DFT results

Formula  Space group  System  Functional  Remark  Result
Cu_6 on Mo(110)-(2×1)-O (0.5 ML, threefold hollow sites)  -  lowest-energy structure found, unreacted with the surface  r2SCAN+rVV10  this method missed its lab check; a larger cell may hold a lower, longer shape  binding energy per atom relative to isolated adatoms (positive = bound) 0.33 eV; adatom detachment energy (one atom, final state an isolated adatom) 0.41 eV; formation energy per atom with respect to bulk metal 0.80 eV; per-atom atomization energy of the supported cluster, to free atoms and the bare surface 3.34 eV; energy required to break up into separate 3- and 3-atom clusters on the surface 0.28 eV
clean (0001) surface of β-Si$_3$N$_4$  -  surface Si atom (bonded to 3 N, and to Cl of the adsorbate; 0.3 Å below the adsorbate-free surface's top heavy atom; one of 3 alike) beside the adsorbed product of the step HfCl4 → HfCl3* + Cl*, at a coverage of 0.67/nm²  HSE06 ΔSCF on r2SCAN+rVV10 geometries  its lab check passed, but had no case like this; the surface is metastable, as it has a lower form; the product may have lower forms  Si 2p3/2 core-level binding energy (CLBE, from the surface's pre-adsorption vacuum level, aligned to one measured peak) 108.16 eV; XPS chemical shift of Si 2p3/2 from the substrate component 1.34 eV
unsupported 3-cation-layer (011) slab cleaved from ferroelectric o-Hf$_{0.5}$Zr$_{0.5}$O$_2$ (Pca21)  -  polar axis along c, alternating Hf and Zr planes, clean surfaces labeled by the as-cut polarization  r2SCAN+rVV10  not checked against measurements; the film left that phase as it relaxed, and what it became depends on the search  excess normal force per unit width per face along the 5.25 Å cell edge (positive in tension) 0.54 N/m; excess stress per surface transverse to the 5.25 Å cell edge (positive values tensile) 3.80 N/m; magnitude of the shear component of the excess stress per face along the 5.25 Å axis 0.57 N/m
iridium  Fm-3m, no. 225  Mo_Ir at the (111) intrinsic stacking fault  RPBE on r2SCAN geometries  not checked against measurements  E$_{seg}$ at the site nearest the fault plane, negative for binding -0.243 eV
NH$_2$* → NH* + H* on Al/Sc-terminated Al$_3$Sc(111)  -  -  r2SCAN+rVV10//rev-vdW-DF2  not checked against measurements  reaction energy relative to isolated adsorbed species, without coadsorbate interactions -0.64 eV
amorphous InGaZnO$_4$ with a low mass density of 4.75 g cm⁻³  -  Ga atom (bonded to 4 O; 3.32 Å from the defect) at interstitial H (charge -1; as H on metal; nearest metals Zn at 1.7 Å, In at 2.2 Å, In at 2.2 Å, Ga at 2.9 Å and In at 3.3 Å)  LAK on r2SCAN geometries  such values missed their lab check; a learned potential made the glass; usually not the lowest form at this charge; includes a lasting rearrangement of the glass  ⁷¹Ga quadrupole coupling constant (C_Q) 8.6 MHz
Re(0001) whose terrace holds 1.0 Cl atoms per nm²  -  etch step *ReCl + *Cl → ReCl2(g) (the Re is an adatom, and takes Cl from the terrace), cell area 1.05 nm²  RPBE//r2SCAN+rVV10  not checked against measurements; a higher saddle may lie on the way  energy barrier 0.80 eV; activation energy of the reverse reaction, measured from the adsorbed products 0.49 eV
parallel-aligned GaSe homobilayer with AbbA-BccB stacking order  -  notation starts at the bottom, capitals mark anions, charge added by symmetric dual gating, carriers thermalized at 300 K, structure kept fixed, step is the potential change from the lower vacuum to the upper, each extrapolated to the plane centered between the outermost atoms  DFT-LDA  the same calculation in r2SCAN+rVV10 missed its lab check  electrostatic potential difference across the stack at a hole concentration of 3×10¹³ cm⁻² -22.9 mV; electrostatic potential difference across the stack at a hole concentration of 1×10¹³ cm⁻² -27.7 mV; electrostatic potential difference across the stack at a hole concentration of 0.3×10¹³ cm⁻² -29.9 mV; potential step ΔV at zero doping -30.9 mV; electrostatic potential step at n$_e$ = 0.3×10¹³ cm⁻² -28.7 mV; electrostatic potential step at n$_e$ = 1×10¹³ cm⁻² -22.2 mV
amorphous In-Zn-O with In:Zn = 5:1  -  60 In atoms, melt-quench model no. 1, without defects  r2SCAN meta-GGA  not checked against measurements; a learned potential made the glass  mean In 1s core-level binding-energy shift in the initial-state approximation for the 3 sites bonded to 4 O, with respect to the mean of all In sites 0.03 eV; mean In 1s core-level binding-energy shift in the initial-state approximation for the 19 sites bonded to 5 O, with respect to the mean of all In sites 0.12 eV; mean In 1s core-level binding-energy shift in the initial-state approximation for the 38 sites bonded to 6 O, with respect to the mean of all In sites -0.06 eV
hafnium film strained to the in-plane lattice constant of bare TiC(100)  -  -  rev-vdW-DF2  the same calculation in r2SCAN+rVV10 missed its lab check on wetting  energy per atom to add ML 1, referenced to strain-free bulk metal (negative if wetting) 0.06 eV; energy per atom to add ML 2, referenced to strain-free bulk metal -0.24 eV; energy per atom to add ML 3, referenced to strain-free bulk metal 0.10 eV; γ(1 ML/substrate) − γ(bare substrate), with μ$_{metal}$ = E$_{bulk}$ 0.11 J/m2; binding energy per atom of the first monolayer relative to free atoms (positive = bound) 6.42 eV
GeH(GeH$_3$)$_2$-H + HOCl reaction (Ge–H oxidation, aqueous, Ge cluster model)  -  oxidation by a one-step mechanism, 1 mol dm⁻³ etchant, 3 explicit water molecules added  PBE0-D3(BJ)/SMD//B3LYP-D4  this method missed its lab check; the change with temperature is unreliable; B3LYP-D4 and ωB97M-V disagree, so the saddle may be misplaced; ωB97M-V's barriers for Ge and SiGe are far above those from measured etch rates  lg(k/s⁻¹) per bond from Eyring theory at 80 °C and c(etchant) = 1 mol/L -2.3
H$_2$S adsorbed on H-terminated diamond(111) (one H per surface C)  -  non-dissociative adsorption, θ = 1.14 nm⁻²  r2SCAN+rVV10  not checked against measurements  adsorbate binding energy E$_b$ (more negative = stronger binding) -0.15 eV
gas-phase dissociative electron attachment e⁻ + AlH2Et → AlHEt⁻ + H  -  -  ωB97M-V//ωB97X-D3(BJ)  not checked against measurements  thermodynamic threshold energy at 0 K 2.62 eV
an isolated pair of neutral C and Se atoms  -  lowest electronic state found  scalar-relativistic r2SCAN  -  gap from the lowest to the next electron configuration found with the atoms 0.4 Å apart 0.02 eV; gap from the lowest to the next electron configuration found with the atoms 0.45 Å apart 0.30 eV; gap from the lowest to the next electron configuration found with the atoms 0.5 Å apart 0.02 eV; gap from the lowest to the next electron configuration found with the atoms 0.6 Å apart 0.24 eV; gap from the lowest to the next electron configuration found with the atoms 0.7 Å apart 0.47 eV; gap from the lowest to the next electron configuration found with the atoms 0.8 Å apart 0.53 eV
thermal atomic layer deposition of rhodium on Rh(111) by sequential exposure to Rh(EtCp)(CO)2, CH$_3$CH$_2$I and H$_2$  -  doses: 10 Pa for 2 s then 100 Pa for 10 s then 100 Pa for 10 s, with 5 s purges  a mean-field microkinetic model on r2SCAN+rVV10//rev-vdW-DF2 (worse than guessing on published processes)  this model missed its lab check; the model has no sink for the precursor's carbon, so any that stays limits growth; the slab's lower magnetic state isn't used; self-limited growth  net Rh growth per cycle at 200 °C 0.29 atoms/nm²; net Rh growth per cycle at 300 °C 3.0 atoms/nm²; net Rh growth per cycle at 400 °C 3.2 atoms/nm²
cubic YSn$_3$  -  relaxed using the r2SCAN functional  r2SCAN meta-GGA  -  ρ₀λ product (constant mean free path approximation) 9.11 ×10⁻¹⁶ Ω m²
hydroxyl-terminated α-Al$_2$O$_3$(0001) at a bridging OH coverage of 15.3 nm⁻²  -  surface O atom (bonded to H and 2 Al, and to Zn of the adsorbate; donating 2 H bonds to O; level with the adsorbate-free surface's top heavy atom; one of 2 alike) beside intact adsorbed ZnCl2, at a coverage of 0.73/nm²  r2SCAN on r2SCAN+rVV10 geometries  -  Bader charge on O in the ground state -1.48 e; Bader charge on core-ionised O, counting the hole's positive charge -0.93 e; peak-to-peak variation of the initial-state oxygen 1s shift among like atoms 0.18 eV
the gas-phase reaction RhHBr2 → RhBr + HBr  -  -  PBE0-D3(BJ)  not checked against measurements; a ground state's spin is unsure; spin-orbit coupling is treated only roughly  ΔH_298K for the reaction 119.8 kJ/mol; entropy of reaction at 298 K and 1 bar 129 J/(mol K)
an extra H atom in amorphous Ta36Si14N50  -  in one cell, at the most stable site, with nearby atoms Si 1.63, Ta 1.89, N 2.46 Å away  r2SCAN meta-GGA  a learned potential made the glass  Bader atomic charge q(H) -0.62 e; approximate volume change per added H atom 0.2 Å³; greatest distance moved by a host atom (one of the nitrogen atoms) 0.40 Å
unsupported (100) nanosheet comprising 6 cationic layers of orthorhombic Pbcn-HfO$_2$  -  indexed using lattice parameters 4.9, 5.7 and 5.2 Å, applied biaxial strain of -1.5%, nothing adsorbed  one-shot HSE06 on r2SCAN+rVV10 orbitals and geometries  this method missed its lab check; the k-mesh can miss a band edge  E$_{vac}$ − E$_{VBM}$(bulk) averaged over both surfaces 8.77 eV
a-InGaZnO (In:Ga:Zn = 4:2:3)  -  O atom (bonded to 1 In, 1 Ga and 1 Zn; 3.73 Å from the defect) at an O vacancy (charge 0; the missing O was bonded to 2 In and 2 Zn; nearest metals In at 2.1 Å, Zn at 2.1 Å, Zn at 2.6 Å, In at 3.2 Å and In at 3.5 Å)  r2SCAN meta-GGA  such values missed their lab check; a learned potential made the glass; it may ionize in a larger cell; includes a lasting rearrangement of the glass  ¹⁷O quadrupole coupling constant (C_Q) 4.76 MHz; quadrupolar asymmetry parameter η$_Q$ 0.84
Si-CH$_3$-terminated amorphous SiO$_2$ (4.1 groups per nm²)  -  reaction MoOCl4 → MoOCl4* (with its Mo=O added across a bond of the surface's Si, which opens), supercell area of 1.45 nm²  r2SCAN+rVV10  may include the release of crowding strain; one patch of a glass that a learned potential made; the slab may have a lower form  d(Mo–O) of the new bond in the product 1.88 Å; d(O–Si) of the new bond in the product 1.66 Å
elementary step CCHC* → CHC* + C* on C54-TiSi$_2$(131) with Si/Ti termination (indexed with a < b < c)  -  -  r2SCAN+rVV10//rev-vdW-DF2  the same calculation in rev-vdW-DF2 missed its lab check; the barrier may be too low, as DFT didn't follow the whole path  forward barrier E$_a$,fwd, referenced to the adsorbed reactant 1.52 eV
Br⁻ production by DEA to gas-phase SeOBr with SeO as the neutral fragment  -  -  r2SCAN-D4//ωB97X-D3(BJ)  not checked against measurements  thermodynamic threshold energy at 0 K -1.37 eV
gas-phase dissociative electron attachment e⁻ + Ir(CO)(NH3) → Ir(NH3)⁻ (as loosely held pieces) + CO  -  -  ωB97M-V//ωB97X-D3(BJ)  not checked against measurements  thermodynamic threshold energy at 0 K 2.56 eV
amorphous In-Zn-O with In:Zn = 1:3  -  Zn atom (bonded to 4 O; 3.84 Å from the defect) at interstitial H (charge -1; as H on metal; nearest metals Zn at 1.6 Å, Zn at 1.8 Å, In at 2.2 Å, Zn at 2.6 Å and Zn at 3.4 Å)  r2SCAN meta-GGA  not checked against measurements; a learned potential made the glass; usually not the lowest form at this charge; includes a lasting rearrangement of the glass; without the cell's charged background, about 0.2 eV higher per unit of positive charge; with the core hole its sign may differ  Zn 1s XPS binding energy shift (initial-state approximation) referenced to the mean of all Zn sites in the defect-free film -0.35 eV; defect-induced initial-state shift in the Zn 1s binding energy of the same atom -0.01 eV
Al$_2$SiO$_5$ in the amorphous state  -  reaction Al-O + H2O → Al-OH + H-O of one molecule with one Al-O bond, reaction at one typical 1.87 Å bond, where the attacked Al has 5 O ligands and the departing O binds 4 Al at 84°, 123° and 138° to that bond  PBE0-D3(BJ) on r2SCAN+rVV10 geometries  barely checked against measurements; a learned potential made the glass; probably about 0.2 eV too low, to judge by coupled cluster on molecules; the search is unsure in glasses with a metal; the highest of 2 saddles  saddle-point energy (isolated molecule + pristine glass taken as zero) 1.76 eV
gas-phase dissociation AlMe2(NMe3)⁻ → AlMe(NMe3) + CH3⁻  -  -  ωB97M-V//ωB97X-D3(BJ)  not checked against measurements  0 K dissociation energy 2.38 eV
dissociation NiF* → Ni* + F* on Ni/Si-terminated NiSi(111)  -  -  harmonic transition-state theory on optB88-vdW//rev-vdW-DF2  the same calculation in rev-vdW-DF2 missed its lab check on barriers; no saddle was found on the path  log10 of the reverse rate coefficient in s⁻¹ per surface site at 300 °C, for unit coverages of the reacting species 4.7
elementary step CH$_3$C* + * → CH$_3$* + C* on Ru(10-15)  -  -  RPBE//rev-vdW-DF2  -  forward barrier E$_a$,fwd, referenced to the adsorbed reactant 1.09 eV
the reaction Si2H6* + Cl* → SiH3SiH2* + HCl* on Si-terminated TaSi2(10-12)  -  -  RPBE//rev-vdW-DF2  an adsorbate has partly split; a lower path, on which other bonds change too, may exist  E$_a$ relative to separately adsorbed reactants 1.95 eV
Ir–Bi pair (neutral atoms, isolated)  -  spin treatment: unrestricted, state: lowest found  scalar-relativistic r2SCAN  -  ⟨S²⟩ value at R = 0.45 Å 2.00; ⟨S²⟩ value at R = 0.5 Å 1.00; ⟨S²⟩ value at R = 0.6 Å 2.01; ⟨S²⟩ value at R = 0.7 Å 2.01; ⟨S²⟩ value at R = 0.8 Å 2.01; ⟨S²⟩ value at R = 0.9 Å 2.01